Calculated properties

At the PBEsol+U level, Mo2MgO4 (Fd-3m) shows an electronic contribution to the dielectric constant of 4.60, a lattice contribution to the permittivity ε_latt of 4.30, an optical index n of 2.15, a birefringence of 0.000, a normal-incidence reflectivity from ε∞ of 0.133 and an αel of 11.0 Å³ per formula unit.
At the r2SCAN and HSE06 level, Mg2MnSc2S6 (C2/m) shows an electronic contribution to the dielectric constant of 5.88, a lattice contribution to the permittivity ε_latt of 12.1, an optical index n of 2.43, a birefringence of 0.152, a normal-incidence reflectivity from ε∞ of 0.173 and an αel of 31.6 Å³ per formula unit.
At the DFT-HSE06 level, Ga2ZnTe2Se2 (P1) shows an electronic contribution to the dielectric constant of 7.59, an optical index n of 2.76, a birefringence of 0.099, a normal-incidence reflectivity from ε∞ of 0.219 and an αel of 30.9 Å³ per formula unit.
At the DFT-HSE06 level, ZrGe2O6 (P-31m) shows an electronic contribution to the dielectric constant of 4.05, an optical index n of 2.01, a birefringence of 0.008, a normal-incidence reflectivity from ε∞ of 0.113 and an αel of 11.3 Å³ per formula unit.
According to DFT-r2SCAN, silver titanium phosphate (R-3c) has an electronic contribution to the dielectric constant of 3.81, a lattice contribution to the permittivity ε_latt of 11.7, an optical index n of 1.95, a birefringence of 0.073, a normal-incidence reflectivity from ε∞ of 0.104 and an αel of 26.8 Å³ per formula unit.
At the DFT-HSE06 level, Mg2MnWO6 (R3) shows an electronic contribution to the dielectric constant of 4.25, an optical index n of 2.06, a birefringence of 0.012, a normal-incidence reflectivity from ε∞ of 0.120 and an αel of 13.5 Å³ per formula unit.
According to r2SCAN+U and HSE06, FeCuBaF7 (Cc) has an electronic contribution to the dielectric constant of 2.51, a lattice contribution to the permittivity ε_latt of 8.15, an optical index n of 1.58, a birefringence of 0.027, a normal-incidence reflectivity from ε∞ of 0.051 and an αel of 10.5 Å³ per formula unit.
At the DFT-r2SCAN level, O3-RhNaO2 shows an electronic contribution to the dielectric constant of 5.84, a lattice contribution to the permittivity ε_latt of 3.53, an optical index n of 2.42, a birefringence of 0.799, a normal-incidence reflectivity from ε∞ of 0.172 and an αel of 6.33 Å³ per formula unit.
According to r2SCAN and r2SCAN+rVV10, SrBaTe2 (R-3m) has an electronic contribution to the dielectric constant of 5.40, a lattice contribution to the permittivity ε_latt of 5.29, an optical index n of 2.32, a birefringence of 0.003, a normal-incidence reflectivity from ε∞ of 0.159 and an αel of 22.7 Å³ per formula unit.
According to DFT-r2SCAN, VAgOF4 (P21/c) has an electronic contribution to the dielectric constant of 3.58, a lattice contribution to the permittivity ε_latt of 4.62, an optical index n of 1.89, a birefringence of 0.097, a normal-incidence reflectivity from ε∞ of 0.095 and an αel of 10.1 Å³ per formula unit.
At the DFT-HSE06 level, BaAg2SiSe3S (Cm) shows an electronic contribution to the dielectric constant of 6.04, an optical index n of 2.46, a birefringence of 0.208, a normal-incidence reflectivity from ε∞ of 0.178 and an αel of 29.9 Å³ per formula unit.
At the r2SCAN+U and HSE06 level, α-CrSr2O4 (I4/mmm) shows an electronic contribution to the dielectric constant of 4.73, a lattice contribution to the permittivity ε_latt of 23.4, an optical index n of 2.17, a birefringence of 0.032, a normal-incidence reflectivity from ε∞ of 0.137 and an αel of 12.1 Å³ per formula unit.
At the DFT-HSE06 level, Ba2YTaO6 (I4/m) shows an electronic contribution to the dielectric constant of 4.05, an optical index n of 2.01, a birefringence of 0.009, a normal-incidence reflectivity from ε∞ of 0.113 and an αel of 18.2 Å³ per formula unit.
According to DFT-HSE06, TiZn2F8 (C2/m) has an electronic contribution to the dielectric constant of 2.46, an optical index n of 1.57, a birefringence of 0.052, a normal-incidence reflectivity from ε∞ of 0.049 and an αel of 10.1 Å³ per formula unit.
According to DFT-HSE06, InBa4SbO8 (Cmmm) has an electronic contribution to the dielectric constant of 3.79, an optical index n of 1.95, a birefringence of 0.033, a normal-incidence reflectivity from ε∞ of 0.103 and an αel of 26.7 Å³ per formula unit.
At the DFT-r2SCAN level, tungsten trioxide (R-3c) (remark: has imaginary modes) shows an electronic contribution to the dielectric constant of 7.91, an optical index n of 2.81, a birefringence of 0.056, a normal-incidence reflectivity from ε∞ of 0.226, an αel of 8.69 Å³ per formula unit and a highest LO frequency of the IR-active modes of 913 cm^-1. When WO3 (P21/c) is measured, the electronic permittivity is 5 (300 K), the refractive index is 2.5 (single crystal, 298 K, mean of principal indices, modified Chaulnes method) and the size of the birefringence is 0.42 (single crystal, 298 K, maximum birefringence, modified Chaulnes method).